Calculated properties

Task: estimate the r2SCAN result for Ti2NbMoN2 in P4mm, tetragonal.
Answer: volume 12 Å³/atom